GGA-PBEsol predicts that trigonal Te (P3₁21) has an a of 4.314 angstrom, a cell length c of 5.962 angstrom, a calculated density of 6.615 g/cc and a mean distance to the closest neighbouring atom of 2.911 angstrom. Experiment gives it a = 4.45 Å (hex) and a density of 6.23 g/cm³ (A8, X-ray).

GGA-PBEsol gives FeNi (R3̄m) an a of 2.481 angstrom, a cell length c of 12.24 angstrom, a calculated density of 8.748 g/cc and a mean distance to the closest neighbouring atom of 2.481 angstrom. As measured, FeNi (tetrataenite, P4/mmm) has a density of 8.275 g/cm³ (calculated from cell).

GGA-PBE gives CoPd₃Se₂Te₂ (P3m1) (+1.2% biaxial strain in the (0001) plane) an a of 4.024 angstrom, a cell length c of 11.18 angstrom, a calculated density of 8.380 g/cc, a mean distance to the closest neighbouring atom of 2.662 angstrom, a minimum first-shell distance around Se of 2.562 angstrom and a maximum distance from Se to its first-shell neighbors of 2.809 angstrom.

GGA-PBE gives PdSe (P42/m) (+3% biaxial strain in the (001) plane) an a of 7.043 angstrom, a cell length c of 6.800 angstrom, a calculated density of 7.302 g/cc, a mean distance to the closest neighbouring atom of 2.485 angstrom, a minimum first-shell distance around Pd of 2.474 angstrom and a maximum distance from Pd to its first-shell neighbors of 2.534 angstrom. Experiment gives unstrained PdSe (B34, P42/m) a = 6.73, c = 6.91 Å. Experiment gives unstrained PdSe (P42/m) a density of 7.8 g/cm³.

GGA-PBEsol predicts that FeScBC (P4mm) has an a of 3.349 angstrom, a cell length c of 7.530 angstrom, a calculated density of 4.861 g/cc and a mean distance to the closest neighbouring atom of 1.833 angstrom.

GGA-PBE gives ordered LiTa₀.₅Nb₀.₅O₃ (R3̄) (at 2.5 GPa) an a of 5.177 angstrom, a cell length c of 13.79 angstrom, a calculated density of 5.970 g/cc, a mean distance to the closest neighbouring atom of 1.984 angstrom, a minimum first-shell distance around O of 1.983 angstrom and a maximum distance from O to its first-shell neighbors of 1.994 angstrom.

GGA-PBE gives ordered NiSi₀.₂₅Ge₀.₇₅ (Pm) (+2% biaxial strain in the (001) plane) an a of 5.462 angstrom, a unit-cell parameter b of 3.512 angstrom, a cell length c of 5.673 angstrom, a calculated density of 7.337 g/cc, a mean distance to the closest neighbouring atom of 2.352 angstrom and a minimum first-shell distance around Ge of 2.358 angstrom.

GGA-PBE gives Mn₃CdTe₄ (P3̄m1) (at 1.5 GPa) an a of 4.125 angstrom, a cell length c of 13.15 angstrom, a calculated density of 6.750 g/cc, a mean distance to the closest neighbouring atom of 2.874 angstrom, a minimum first-shell distance around Te of 2.847 angstrom and a maximum distance from Te to its first-shell neighbors of 3.018 angstrom.

GGA-PBE gives Co₃LaAs₃ (P6₃/mmc) an a of 4.042 angstrom and a cell length c of 18.20 angstrom.

GGA-PBE gives gamma-MoC (at 12 GPa) an a of 2.882 angstrom, a cell length c of 2.803 angstrom, a calculated density of 8.888 g/cc, a mean distance to the closest neighbouring atom of 2.176 angstrom, a minimum first-shell distance around Mo of 2.176 angstrom and a maximum distance from Mo to its first-shell neighbors of 2.176 angstrom. In the lab, MoC (γ, hexagonal, P-6m2) at ambient pressure shows a = 2.9 Å and a density of 8.7 g/cm³.

GGA-PBE predicts that Pt₃Se₄Te₂ (C2/m) (at 0.5 GPa) has an a of 6.740 angstrom, a unit-cell parameter b of 11.67 angstrom, a cell length c of 5.245 angstrom, a calculated density of 9.313 g/cc, a mean distance to the closest neighbouring atom of 2.582 angstrom and a minimum first-shell distance around Pt of 2.555 angstrom.

GGA-PBEsol predicts that MnMoN2 (P-6m2) (+2% biaxial strain in the (11-20) plane) has an a of 2.851 angstrom, a cell length c of 10.71 angstrom, a calculated density of 7.999 g/cc, a mean distance to the closest neighbouring atom of 2.089 angstrom, a minimum first-shell distance around N of 2.067 angstrom and a maximum distance from N to its first-shell neighbors of 2.161 angstrom.